Simulation summary

| Formula | Functional | Remark | Enthalpy change of the reaction at 298 K [eV] |
|---|---|---|---|
| reaction Mo(C6H6)2(g) + 3 NH3(g) → Mo(s) + 9/2 C2H4(g) + 3 HCN(g) | ωB97M-V with measured sublimation enthalpies | this method missed its lab check | 4.43 |